First-principles data

| Formula | Case | Functional | Wiberg bond order of the Ge–O bond to the ligand | Smallest Wiberg bond order among the Ge–OH bonds | Ge–OH Wiberg bond order (highest value) |
|---|---|---|---|---|---|
| [Ge(H₃SiO₄)(OH)₃] dissolved in water | tetrahedral, singlet, ligand bound by 1 O, protonated at O ×3; ligand, in any protonation state: silicate | ωB97M-V/SMD//B3LYP-D4 with no outer waters | 0.73 | 0.77 | 0.79 |